[optB88-vdW] ScPt₆Ag (No. 123): density of states within about 0.2 eV of the Fermi energy = 0.954 states/eV per atom
[r2SCAN+rVV10] FeB-type titanium monoboride: density of states within about 0.2 eV of the Fermi energy = 0.453 states/eV per atom